First-principles data

| formula | system | method | remark | C 1s BE (vs. E_vac of the adsorbate-free surface, one-point calibration to experiment) [eV] |
|---|---|---|---|---|
| non-crystalline SiO2 carrying 4.1 OH per nm² of surface | C atom (in C8H18MoN2; bonded to N and 3 C; C-N 1.44 Å, C-C 1.53 Å) of the adsorbed product of the step O-H* + O-Mo(NtBu)2(NMe2)* → (O)2Mo(NtBu)2* + HNMe2 (earlier: Mo(NtBu)2(NMe2)2 binds at O-H and loses NMe2 as HNMe2), adsorbate coverage of 0.69 per nm² | r2SCAN ΔSCF on r2SCAN+rVV10 geometries | its lab check passed, but had no case like this; one small patch, and a learned potential made the glass; the surface is metastable, as it has a lower form; the product may have lower forms | 291.72 |